* TlLuSe2 (space group R-3m): vdW-DF-cx mass density 8.24 g/cm3, energy relative to competing phases -71 meV per atom
* germanium oxide (space group No. 155): r²SCAN mass density 2.61 g/cm3, energy relative to competing phases 121 meV per atom, cohesive energy Ec 4.88 eV/atom [experiment: GeO2 (amorphous): density 3.65 g/cm³ (293 K); GeO2 (phase not stated): cohesive energy 340.9 kcal/mol (atomization energy per formula unit)]